Simulation summary

Q: What does DFT-PBEsol give for Ni substituting for Ir in L12 TiIr3 (Pm-3m) (1 in 24)?
A: The density of states within about 0.4 eV of the Fermi level is 0.719 states/eV per atom.

Task: estimate the DFT-HSE06 result for HfTa3C2 (P63/mmc).
Answer: density of states within about 0.4 eV of the Fermi level 0.454 states/eV per atom

Task: estimate the TM result for a bismuth substitutional on scandium (Bi_Sc) (8-fold site) in Sc5Si3 (P6_3/mcm, hexagonal) (doped with 3.33% bismuth).
Answer: density of states within about 0.4 eV of the Fermi level 0.668 states/eV per atom

Q: What does DFT-r2SCAN give for an indium substitutional on scandium (In_Sc) (site 1 of 3) in S8Sc5Y3 (R-3m, rhombohedral) (1 out of 10)?
A: The density of states within about 0.4 eV of the Fermi level is 0.464 states/eV per atom.

Task: estimate the DFT-r2SCAN result for a neutral copper interstitial (Cu_i) in In2MnO6Sn (R-3, rhombohedral) (supercell of 30 atoms) (remark: not the ground state).
Answer: density of states within about 0.4 eV of the Fermi level 0.050 states/eV per atom, spin polarisation near the Fermi level -8.55 %, net spin moment of the cell 14.99 μB and largest spin moment on one atom 4.408 μB

Q: What does HISS give for Cr5MnTa6 (Immm, orthorhombic)?
A: The density of states within about 0.4 eV of the Fermi level is 0.696 states/eV per atom.

Task: estimate the DFT-PBEsol result for Ge2HfTa2 (P4/mbm, tetragonal).
Answer: density of states within about 0.4 eV of the Fermi level 0.342 states/eV per atom, shear modulus (Hill average) 108.1 GPa, Young's modulus (Hill average) 271.6 GPa, elastic constant C11 333.1 GPa, elastic constant C12 96.03 GPa and elastic constant C13 130.6 GPa

Q: What does DFT-PBEsol give for a titanium substitutional on chromium (Ti_Cr) in A15 Cr3Rh (1 out of 24)?
A: The density of states within about 0.4 eV of the Fermi level is 1.403 states/eV per atom and the spin polarisation near the Fermi level is 0.59 %.

Q: What does rMS-RPBEl give for a neutral silicon-on-carbon antisite defect (Si_C) in CCeCr2Si2 (P4/mmm, tetragonal) (supercell of 24 atoms)?
A: The density of states within about 0.4 eV of the Fermi level is 0.976 states/eV per atom.

Task: estimate the DFT-r2SCAN result for Al7Pd2Y3 (R-3m, rhombohedral).
Answer: density of states within about 0.4 eV of the Fermi level 0.447 states/eV per atom

Q: What does DFT-HSE06 give for a titanium substitutional on zirconium (Ti_Zr) in HgZr (P4/mmm, tetragonal) (1 out of 16) (remark: doubtful)?
A: The density of states within about 0.4 eV of the Fermi level is 0.599 states/eV per atom, the spin polarisation near the Fermi level is -3.33 % and the net spin moment of the cell is 4.144 μB.

Q: What does HISS give for a platinum substitutional on ruthenium (Pt_Ru) (next to 5 Ni, 3 Ru and 6 Si) in NiRuSi (P3m1, trigonal) (doped with 8.33% platinum)?
A: The density of states within about 0.4 eV of the Fermi level is 0.346 states/eV per atom.

Task: estimate the DFT-PBEsol result for C substituting for B (next to 2 B) in Mo3NiB3 (Cmcm) (1 in 18).
Answer: density of states within about 0.4 eV of the Fermi level 0.390 states/eV per atom

Task: estimate the r²SCAN+rVV10 result for a neutral cobalt-on-iridium antisite defect (Co_Ir) (site 1 of 3) in Co3Ir3Mo2 (Pm, monoclinic) (supercell of 32 atoms).
Answer: density of states within about 0.4 eV of the Fermi level 0.616 states/eV per atom, spin polarisation near the Fermi level 2.26 %, net spin moment of the cell 14.46 μB and largest spin moment on one atom 1.462 μB

Task: estimate the DFT-PBEsol result for Mo2TaTi (P4/mmm, tetragonal).
Answer: density of states within about 0.4 eV of the Fermi level 1.162 states/eV per atom

Task: estimate the rVV10 result for MoS8Ti2Zr (C2/m, monoclinic).
Answer: density of states within about 0.4 eV of the Fermi level 0.425 states/eV per atom, spin polarisation near the Fermi level 31.62 % and largest spin moment on one atom 1.051 μB